* monoclinic Au8Zn2Sn(1 0 0) surface (space group C2/m), slab thickness = 7.1 Å: SevenNet-l3i5 (machine-learned potential) surface energy 0.66 J/m²
* rhombohedral Ag6Cu(11-20) surface (space group R-3), slab thickness = 11.2 Å: vdW-DF2 (remark: doubtful: it includes the strain energy of another functional's geometry) surface energy 0.73 J/m²
* monoclinic ZrTe2(0 0 1) surface (space group C2/m), slab thickness = 14.5 Å: HISS (remark: doubtful: it includes the strain energy of another functional's geometry) surface energy 1.00 J/m²
* Pt3Ni4 (space group R3m), (11-20) surface, 5.3 Å film: PET-OMat-S (machine-learned potential) surface energy 2.18 J/m²
* orthorhombic La3Ni2Si3(1 1 0) surface (space group Cmcm), slab thickness = 7.6 Å: r2SCAN+rVV10 surface energy 1.48 J/m²
* monoclinic ScZrCoSi2(0 0 1) surface (space group C2/m), slab thickness = 8.2 Å: DFT-LDA (remark: doubtful: it includes the strain energy of another functional's geometry) surface energy 2.39 J/m²
* Pb3Se2Te (space group P2/m), (110) surface, 11.4 Å film: PET-OMAD-S (machine-learned potential) surface energy 0.42 J/m²
* Fe2Pd8Au (space group C2/m), (001) surface, 11.8 Å film: EAM (force field) surface energy 1.85 J/m²
* tetragonal CsCuF3(1 0 1) surface (space group P4/mbm), slab thickness = 11.7 Å: GGA-PBEsol (remark: doubtful) surface energy 0.28 J/m²
* rhombohedral ordered Ga0.2Al0.8As0.2Sb0.8(11-20) surface (space group R3m), slab thickness = 6.4 Å: PBEsol+D3(BJ) (remark: doubtful: it includes the strain energy of another functional's geometry) surface energy 0.90 J/m²
* monoclinic PdAu2Sn6(1 0 0) surface (space group C2/m), slab thickness = 20.2 Å: HSE06 hybrid DFT (remark: doubtful: it includes the strain energy of another functional's geometry) surface energy 0.65 J/m²
* hexagonal RbCaCO3F(11-20) surface (space group P-6m2), slab thickness = 5.1 Å: r2SCAN meta-GGA surface energy 0.46 J/m²
* trigonal ordered Mg0.5Cd0.25Hg0.25Se(11-20) surface (space group P3m1), slab thickness = 4.3 Å: r2SCAN+SOC (remark: doubtful: it includes the strain energy of another functional's geometry) surface energy 0.32 J/m²
* tetragonal Ta4WRu(1 1 0) surface (space group P4/mmm), slab thickness = 4.5 Å: PET-OMat-S (machine-learned potential) surface energy 2.53 J/m²
* tetragonal ZrNi2Al5(1 0 0) surface (space group I4/mmm), slab thickness = 4.0 Å: r2SCAN meta-GGA surface energy 1.94 J/m²
* cubic RhAsTe(0 0 1) surface (space group P2_13), slab thickness = 15.4 Å: GGA-PBEsol surface energy 1.06 J/m²
* InTe (space group I4/mcm), (101) surface, 8.1 Å film: WC (remark: doubtful: it includes the strain energy of another functional's geometry) surface energy 0.47 J/m²
* tetragonal BaMgBiF(1 0 0) surface (space group P4/nmm), slab thickness = 7.0 Å: PET-MAD-S 1.6 (machine-learned potential) surface energy 0.68 J/m²
* IrAl3 (space group Cmcm), (001) surface, 12.7 Å film: r2SCAN meta-GGA surface energy 1.97 J/m²
* tetragonal MgRh4Ge6(0 0 1) surface (space group I-42m), slab thickness = 13.6 Å: optPBE-vdW (remark: doubtful: it includes the strain energy of another functional's geometry) surface energy 1.24 J/m²
* orthorhombic Cu2HgGeS2Se2(1 1 0) surface (space group Fmm2), slab thickness = 14.0 Å: r2SCAN+D3(BJ)-ATM surface energy 0.73 J/m²
* ScTi4Ir5 (space group P4/mmm), (110) surface, 8.3 Å film: HSE06 hybrid DFT (remark: doubtful: it includes the strain energy of another functional's geometry) surface energy 2.32 J/m²
* pyrite-type FeTe2(0 0 1) surface (space group Pa-3), slab thickness = 12.4 Å: PET-OMat-S (machine-learned potential) surface energy 0.65 J/m²
* orthorhombic RbSnCl3(0 1 0) surface (space group Amm2), slab thickness = 19.0 Å: GGA-PBEsol (remark: doubtful: the cells may differ in a second way, such as a distortion that only some of them made, so their differences needn't come from the stated change) surface energy 0.03 J/m²
* tetragonal TiCo2Sn(1 1 0) surface (space group P4/mmm), slab thickness = 8.7 Å: GGA-PBEsol surface energy 1.19 J/m²
* MnAlSi (space group Pnma), (010) surface, 6.0 Å film: PET-OMat-S (machine-learned potential) surface energy 2.27 J/m²
* orthorhombic SrZn3(1 0 0) surface (space group Pmmn), slab thickness = 10.7 Å: PET-OMAD-S (machine-learned potential) surface energy 0.76 J/m²
* B19 VPt(0 0 1) surface (space group Pmma), slab thickness = 19.0 Å: MEAM (force field) surface energy 2.36 J/m²
* orthorhombic CaIrInGa2Al(0 0 1) surface (space group Pmma), slab thickness = 21.3 Å: r2SCAN meta-GGA surface energy 1.08 J/m²
* tetragonal NbCu2(1 0 0) surface (space group I4/mmm), slab thickness = 4.1 Å: r2SCAN meta-GGA surface energy 2.22 J/m²
* trigonal Ag8Cu(0001) surface (space group P-31m), slab thickness = 20.8 Å: HSE06 hybrid DFT (remark: doubtful: it includes the strain energy of another functional's geometry) surface energy 0.78 J/m²
* monoclinic Pt4CuSn(1 0 0) surface (space group C2/m), slab thickness = 8.8 Å: r2SCAN meta-GGA surface energy 1.43 J/m²